Calculated properties

Within PBEsol, the Co2O7V2 (010) surface [No. 12] (film 12.7 angstroms in thickness) is found to have a surface energy σ of 0.50 J m⁻². the FeSc2Si2 (010) surface [No. 12] (film 3.9 angstroms in thickness) was studied in PBEsol, where its surface energy σ equals 2.17 J m⁻². Within r2SCAN+SOC, the PdPtScZr (110) surface [No. 216] (film 7.0 angstroms in thickness) (remark: doubtful: it includes the strain energy of another functional's geometry) is found to have a surface energy σ of 1.31 J m⁻². the AlIn3O6 (11-20) surface [No. 187] (film 6.8 angstroms in thickness) was studied in HSE06, where its surface energy σ equals 1.02 J m⁻². When Al (Fm-3m) is measured, the mean surface energy is 1.14 J/m² (at 23-32% of melting temperature, possibly oxidized surface, void annealing). Within PBEsol, the Al (10-11) surface [No. 166] (film 12.2 angstroms in thickness) is found to have a surface energy σ of 0.94 J m⁻². Within HSE06, the Ba6Pd2Zn (11-20) surface [No. 162] (film 7.9 angstroms in thickness) (remark: doubtful: it includes the strain energy of another functional's geometry) is found to have a surface energy σ of 0.42 J m⁻². The (110) surface of SrY4In5 [P4/mmm] (10.6 Å film) was studied in PBEsol, where its surface energy σ equals 0.89 J m⁻². Within LDA (VWN), the Ba2BiI (11-20) surface [No. 166] (film 12.6 angstroms in thickness) (remark: doubtful: it includes the strain energy of another functional's geometry) is found to have a surface energy σ of 0.53 J m⁻². Within HISS+SOC, the (001) surface of HfMoGe [Pnma] (12.4 Å film) (remark: doubtful: it includes the strain energy of another functional's geometry) is found to have a surface energy σ of 2.57 J m⁻². Within r2SCAN+SOC, the AsCuSr (11-20) surface [No. 187] (film 10.4 angstroms in thickness) is found to have a surface energy σ of 0.95 J m⁻². the FeZn2 (001) surface [No. 63] (film 10.5 angstroms in thickness) was studied in r2SCAN, where its surface energy σ equals 1.37 J m⁻². the As3Ga2In3Sb2 (010) surface [No. 44] (film 4.3 angstroms in thickness) was studied in r2SCAN, where its surface energy σ equals 0.44 J m⁻². Within HISS, the CuGaPt4 (100) surface [No. 12] (film 11.0 angstroms in thickness) (remark: doubtful: it includes the strain energy of another functional's geometry) is found to have a surface energy σ of 1.86 J m⁻². the IrNa2O4 (001) surface [No. 12] (film 15.7 angstroms in thickness) was studied in r2SCAN, where its surface energy σ equals 0.44 J m⁻². the HgMg2S4Zn (100) surface [No. 121] (film 8.5 angstroms in thickness) was studied in PBEsol, where its surface energy σ equals 1.00 J m⁻². The (010) surface of La3FeC3 [Cmcm] (10.6 Å film) was studied in PET-OMat-S (machine-learned potential), where its surface energy σ equals 0.61 J m⁻². Within r2SCAN+SOC, the HfMoNb2 (110) surface [No. 123] (film 9.1 angstroms in thickness) is found to have a surface energy σ of 2.12 J m⁻². Within r2SCAN, the Cu4Pt3 (11-20) surface [No. 160] (film 4.0 angstroms in thickness) is found to have a surface energy σ of 2.06 J m⁻². the AgBaSi (100) surface [No. 71] (film 4.5 angstroms in thickness) was studied in PBEsol, where its surface energy σ equals 0.77 J m⁻². Within PBEsol, the InIr2Mg (110) surface [No. 225] (film 6.7 angstroms in thickness) is found to have a surface energy σ of 1.87 J m⁻². the CdSe2Te2Zn3 (11-20) surface [No. 156] (film 10.5 angstroms in thickness) was studied in HISS (remark: doubtful: it includes the strain energy of another functional's geometry), where its surface energy σ equals 0.19 J m⁻². Within PBEsol, the (11-20) surface of TaV3Ga2C2 [P3m1] (4.4 Å film) is found to have a surface energy σ of 2.81 J m⁻². Within SevenNet-0 (machine-learned potential), the HfO4Sn (010) surface [No. 13] (film 11.5 angstroms in thickness) is found to have a surface energy σ of 1.32 J m⁻². Within HISS, the HMgN (110) surface [No. 40] (film 5.3 angstroms in thickness) (remark: doubtful: it includes the strain energy of another functional's geometry) is found to have a surface energy σ of 1.05 J m⁻². the Bi2GeZr6 (10-10) surface [No. 189] (film 6.6 angstroms in thickness) was studied in HSE06 (remark: doubtful: it includes the strain energy of another functional's geometry), where its surface energy σ equals 1.40 J m⁻². Within HSE06, the (010) surface of Ba6PtS5 [C2/m] (6.7 Å film) is found to have a surface energy σ of 0.77 J m⁻². The (101) surface of V4Pt5Au [P4/mmm] (10.7 Å film) was studied in PBEsol, where its surface energy σ equals 2.64 J m⁻². the AsInSeZn (11-20) surface [No. 160] (film 4.2 angstroms in thickness) was studied in HISS (remark: doubtful: it includes the strain energy of another functional's geometry), where its surface energy σ equals 0.39 J m⁻². The (110) surface of TaW2Mo4 [I4mm] (11.1 Å film) was studied in r2SCAN+D3(BJ) (remark: doubtful: it includes the strain energy of another functional's geometry), where its surface energy σ equals 3.71 J m⁻². Within PET-OMat-S (machine-learned potential), the GeKNO (100) surface [No. 29] (film 11.5 angstroms in thickness) is found to have a surface energy σ of 0.76 J m⁻². The (010) surface of SrAu2AgGe [Imm2] (9.0 Å film) was studied in r2SCAN+D3(BJ)-ATM, where its surface energy σ equals 0.95 J m⁻². Within r2SCAN, the (010) surface of In5N2AsSb2 [Cm] (6.0 Å film) is found to have a surface energy σ of 0.52 J m⁻².